DFT results

We ran r²SCAN+D3(BJ) on the (100) surface of Y4CS3 (I4/mmm) (5.4 Å film) and found that its work function Φ is 2.4 eV. When the (110) surface of Ca2AgN (Cmcm) (10.4 Å film) is calculated with HISS, the work function Φ is 2.5 eV. We ran vdW-DF2 on the Mg₂Ga (101̄0) surface (P6̄2m, hexagonal) (9.4 Å thick layer) and found that its work function Φ is 3.7 eV. When the Zr₅AgIn₄ (110) surface (P4/mmm, tetragonal) (8.8 Å thick layer) is calculated with optB88-vdW, the work function Φ is 3.7 eV. We ran r²SCAN on the Ti₂WMoC₄ (112̄0) surface (R3m, rhombohedral) (7.6 Å thick layer) and found that its work function Φ is 4.0 eV. When the (11-20) surface of Y2SnC (R-3m) (7.2 Å film) is calculated with GGA-PBEsol, the work function Φ is 2.4 eV. We ran WC on the Sc₆Ru₅Ag (001) surface (Immm, orthorhombic) (20.2 Å thick layer) and found that its work function Φ is 3.7 eV. When the Pt₂AgGa₂ (100) surface (P4/mbm, tetragonal) (7.4 Å thick layer) is calculated with HSE, the work function Φ is 4.9 eV. We ran r²SCAN on the TaNb₆Mo₂ (100) surface (C2/m, monoclinic) (9.7 Å thick layer) and found that its work function Φ is 3.8 eV. When the Zr₆MoAg (100) surface (C2/m, monoclinic) (9.3 Å thick layer) is calculated with BEEF-vdW, the work function Φ is 4.0 eV. We ran HSE12s on the (100) surface of Zr6PtPd (I4/mmm) (4.7 Å film) and found that its work function Φ is 3.8 eV. When the V₈Mo₄Cr (110) surface (C2/m, monoclinic) (7.6 Å thick layer) is calculated with optPBE-vdW, the work function Φ is 4.1 eV. We ran TASK on the BaIr₂Sn₂ (100) surface (P4/nmm, tetragonal) (4.5 Å thick layer) (remark: doubtful) and found that its work function Φ is 2.9 eV. When the Pt₃Cu₄ (112̄0) surface (R3m, rhombohedral) (4.0 Å thick layer) is calculated with HSE, the work function Φ is 4.8 eV. When the Ti₃SnC (100) surface (P4/mbm, tetragonal) (8.9 Å thick layer) is calculated with HSE, the work function Φ is 2.9 eV. When the (110) surface of Ti2RuAu (P4/mmm) (6.4 Å film) is calculated with r²SCAN, the work function Φ is 4.3 eV. We ran GGA-PBEsol on the Ir₂B₃ (101̄0) surface (P6₃/mmc, hexagonal) (10.7 Å thick layer) and found that its work function Φ is 5.3 eV. We ran GGA-PBEsol on the Fe₂Pd₈Al (100) surface (C2/m, monoclinic) (19.8 Å thick layer) and found that its work function Φ is 4.5 eV. When the (10-10) surface of Mo2CrRuN4 (P-3m1) (7.3 Å film) is calculated with r²SCAN (remark: doubtful), the work function Φ is 4.9 eV. When the NpIr₂Si₂ (100) surface (P4/nmm, tetragonal) (4.1 Å thick layer) is calculated with r²SCAN (remark: not the ground state), the work function Φ is 3.6 eV. When the RuRh₄Pt₄ (100) surface (I4/mmm, tetragonal) (8.2 Å thick layer) is calculated with GGA-PBEsol, the work function Φ is 4.9 eV. We ran HSE on the Ta₄Mo₃ (0001) surface (R3̄m, rhombohedral) (13.1 Å thick layer) and found that its work function Φ is 3.7 eV. We ran mBEEF on the TaIr (100) surface (Pmma, orthorhombic) (20.6 Å thick layer) and found that its work function Φ is 4.5 eV. When the (110) surface of NiAlGe (F-43m) (7.9 Å film) is calculated with r²SCAN+rVV10, the work function Φ is 4.9 eV. We ran r²SCAN on a (101̄0)-cut slab of BaSr₂Au₆ (~7 Å thick ({11-20} of the parent hexagonal lattice)) (remark: doubtful) and found that its work function Φ is 3.5 eV. We ran rev-vdW-DF2 on the ZnAl (110) surface (P4/mmm, tetragonal) (7.9 Å thick layer) and found that its work function Φ is 4.5 eV. We ran GGA-PBEsol on the Ti₅TaIn₄ (110) surface (P4/mmm, tetragonal) (8.3 Å thick layer) and found that its work function Φ is 4.3 eV. We ran HSE on a (001)-cut slab of ScGaAl (approximately 8 Å thick, indexed in the ordered unit cell, with In on the outermost Ga sites) and found that its work function Φ is 3.6 eV. We ran GGA-PBEsol on the VHfTaO₆ (100) surface (P4₂nm, tetragonal) (9.5 Å thick layer) and found that its work function Φ is 4.7 eV. We ran GGA-PBEsol on the (10-11) surface of YNi6Ge6 (P6/mmm) (7.7 Å film) and found that its work function Φ is 4.7 eV. When the (100) surface of LaPt2ZnSi (P4/nmm) (8.4 Å film) is calculated with HSE, the work function Φ is 3.6 eV. We ran GGA-PBEsol on a (001)-cut slab of MnAsSe (approximately 8 Å thick, indexed in the ordered unit cell, with Bi on the outermost As sites) and found that its work function Φ is 4.5 eV.